Computed values

Task: estimate the r²SCAN result for Ga₃InBa (I4mm).
Answer: interband ε2 (3 eV) 17 and interband ε2 (5 eV) 4.7

Task: estimate the HSE06 result for MnSn₂B₂O₆ (C2/m).
Answer: theoretical band gap 2.67 eV

Q: What does r2SCAN+rVV10 give for PtY₂Te (R3̄m)?
A: The states at Fermi level with spin-orbit coupling is 0.50 per eV per atom.

Task: estimate the HSE06 result for K₃B₁₂H₁₂I (R3̄m).
Answer: theoretical least direct gap 5.92 eV, theoretical band gap with spin-orbit coupling 5.65 eV and theoretical least direct gap with spin-orbit coupling 5.69 eV

Q: What does r²SCAN give for CuRb₂Cl₂F₄ (I4/mmm)?
A: The field gradient Vzz (Rb) is 3.02 ×10²¹ V/m², the field gradient's asymmetry (Rb) is 0.00, the quadrupole coupling size (Rb) is 9.74 MHz, the highest NQR line (Rb) is 4.87 MHz, the field gradient Vzz (Cu) is 1.26 ×10²¹ V/m² and the field gradient's asymmetry (Cu) is 0.00.

Task: estimate the r²SCAN result for ordered In₂.₅Ga₀.₅Sn₂ (P4/mmm).
Answer: mean Bader charge (In) 0.11 e, mean Bader charge (Ga) -0.11 e and mean Bader charge (Sn) -0.11 e

Task: estimate the r²SCAN result for CaYAu2In4 (Amm2).
Answer: width of hyperbolic range 0.00 eV and mean interband ε2 from 800 to 2500 nm 32

Q: What does r²SCAN give for Sr9Sn3N2 (P-3m1)?
A: The volume is 31.3 Å³ per atom.

Task: estimate the r²SCAN result for Zn₃Ni₂La₄ (C2/m).
Answer: unscreened plasma energy of free electrons 2.78 eV, least unscreened plasma energy over polarisations 2.65 eV, lowest plasmon 11.89 eV, plasmonic quality −ε1/ε2 at 633 nm 0.24, sunlight absorbed by an opaque piece 37 % and daylight through a 10 nm film 23 %

Q: What does r2SCAN+rVV10 give for GaY₄Te₂Se (P2/m)?
A: The interband ε2 (0.5 eV) is 9.6, the interband ε2 (0.75 eV) is 13, the interband ε2 (1 eV) is 17, the interband ε2 (1.25 eV) is 13, the interband ε2 (1.5 eV) is 11 and the interband ε2 (2 eV) is 7.5.

Q: What does r²SCAN give for PdMgSi (P2₁/c)?
A: The states at the Fermi level is 0.27 per eV per atom.

Task: estimate the r2SCAN with spin–orbit coupling result for RbP7 (Pbcm).
Answer: valence spin splitting 0.00 meV, valence spin splitting coefficient α 0.00 eV Å, conduction spin splitting 0.00 meV and conduction spin splitting coefficient α 0.00 eV Å